First-principles data

| Formula | Symmetry | Functional | Remark | Enthalpy of formation [eV per atom] | experiment |
|---|---|---|---|---|---|
| FePtPdNi | Pmmm | PW91 | - | -0.1 | - |
| cubic Na2LiMnF6 | Fm-3m, cubic | DFT-PBEsol | - | -2.6 | - |
| HfSnTiN3 | P3m1 | DFT-PBEsol | doubtful: it includes the strain energy of another functional's geometry | -1.1 | - |
| monoclinic ScInN2 | Pm, monoclinic | PET-OMat-S (machine-learned potential) | - | -0.8 | - |
| Sn3GeS4 | Cm | rev-vdW-DF2 | - | -0.4 | - |
| C15 lanthanum dialuminide | - | vdW-DF-cx | - | -0.5 | formation enthalpy = -151 kJ/mol, or -0.5217 eV/atom (cubic, 298 K) |
| rock-salt SnSe | Fm-3m | RPBE | doubtful: it includes the strain energy of another functional's geometry | -0.4 | SnSe (Pnma): formation enthalpy = -0.471 eV/atom (298 K, hot-zone calorimetry) |
| trigonal MgZnO2 | P3m1, trigonal | MACE-MPA-0 (machine-learned potential) | - | -2.2 | - |
| hexagonal cadmium(II) telluride | P6_3/mmc, hexagonal | PET-MAD-S 1.6 (machine-learned potential) | - | -0.4 | CdTe (zincblende, F-43m): formation enthalpy = -100 kJ/mol |
| RuO2 | Fm-3m | DFT-PBEsol | - | -0.9 | RuO2 (P42/mnm): formation enthalpy = -72.8 kcal/mol (298 K) |
| GaB2N2P | Amm2 | r²SCAN+rVV10 | - | -0.3 | - |
| rhombohedral WRu3 | R-3m, rhombohedral | PET-OMAD-S (machine-learned potential) | - | 0.4 | - |
| trigonal Hf3Mo3CN5 | P3m1, trigonal | revTPSS | doubtful: it includes the strain energy of another functional's geometry | -0.9 | - |
| hexagonal SiSn | P6_3mc, hexagonal | DFT (LDA) | - | 0.2 | - |
| rhombohedral ZrGeN2 | R-3m, rhombohedral | DFT-PBE | - | -0.6 | - |
| trigonal GaAl2As2P | P3m1, trigonal | PBEsol+D3(BJ) | doubtful: it includes the strain energy of another functional's geometry | -0.4 | - |
| hexagonal W3MoSe6Te2 | P-6m2, hexagonal | rev-vdW-DF2 | - | -0.4 | - |
| rhombohedral InGaMgO4 | R3m, rhombohedral | revPBE | doubtful: it includes the strain energy of another functional's geometry | -1.8 | - |
| orthorhombic ZrNbZn2 | Amm2, orthorhombic | DFT-PBE | - | -0.1 | - |
| rhombohedral HfSi3C2Ge2 | R3m, rhombohedral | DFT-r2SCAN | doubtful: it includes the strain energy of another functional's geometry | 0.2 | - |
| hexagonal Ge5Sn | P-62m, hexagonal | MACE-MPA-0 (machine-learned potential) | - | 0.0 | - |
| TiFe5Co6 | P2/m | MACE-MPA-0 (machine-learned potential) | - | -0.1 | - |
| monoclinic LiPS3 | C2/m, monoclinic | rev-vdW-DF2 | doubtful: it includes the strain energy of another functional's geometry | -0.7 | - |
| rhombohedral Mo4Se3 | R-3m, rhombohedral | optB88-vdW | doubtful: it includes the strain energy of another functional's geometry | 0.1 | - |